Simulation summary

At the transition-state theory on HSE06-D3(BJ)//r2SCAN+rVV10 level, the reaction Hf(NO3)4 → Hf(NO3)3* + NO3* at a full inhibitor layer of aniline (bound by aniline + OH* → C6H6N* + H2O; 4.2 per nm²), less one molecule per cell, on amorphous HfO2 with 6.7 OH per nm² (1.19 nm² cell, gas at 10 Pa) (remark: not checked against measurements; from a constrained structure, not a true saddle; one patch of a glass that a learned potential made; with estimated vibrations) shows a log10 k_fwd (k_fwd in s⁻¹, adsorbed reactant) at 250 °C of 3.1.

At the transition-state theory on rev-vdW-DF2//r2SCAN+rVV10 level, the reaction Co(C5H5)* + H2 → CoH(C5H5)* + H* (with that H on an atom that held the fragment) on amorphous SiO2 with 4.1 OH per nm², carrying the product of O-H* + CoCp2 → O-Co(C5H5)* + CpH (1.45 nm² cell, gas at 10 Pa) (remark: not checked against measurements; a spin crossing wasn't calculated; an unconfirmed saddle; one patch of a glass that a learned potential made; the precursor's own reaction is doubtful; the slab has a lower form; with estimated vibrations) shows a log10 k_fwd (k_fwd in s⁻¹, adsorbed reactant) at 250 °C of 2.1.

At the transition-state theory on rev-vdW-DF2//r2SCAN+rVV10 level, the reaction SiH2(NEt2)2 → SiH2(NEt2)* + NEt2* (SiH2(NEt2)2 = bis(diethylamino)silane) at a full inhibitor layer of butanethiol (bound by BuSH → C4H9S* + ½ H2; 6.1 per nm²), less one molecule per cell, on pristine W(110) (1.48 nm² periodic slab, gas held at 10 Pa) (remark: not checked against measurements; from a constrained structure, not a true saddle; the inhibitors move aside, over an unknown barrier; the reference layer relaxed to a lower form; the top may be a constrained point on the way into the layer; with estimated vibrations) shows a log10 k_fwd (k_fwd in s⁻¹, adsorbed reactant) at 250 °C of -22.8.

At the transition-state theory on optB88-vdW//r2SCAN+rVV10 level, the reaction [C5H14NSi]* + NiCp2 → C5H5* + [C5H14NSi]Ni(C5H5)* (NiCp2 = bis(cyclopentadienyl)nickel) at a full inhibitor layer of (dimethylamino)trimethylsilane (bound by SiMe3(NMe2) → SiC5H14N* + ½ H2; 1.9 per nm²) on bare Ru(0001) (1.57 nm² cell, gas at 10 Pa) (remark: not checked against measurements; from a constrained structure, not a true saddle; with estimated vibrations) shows a log10 k_fwd (k_fwd in s⁻¹, adsorbed reactant) at 250 °C of -18.5.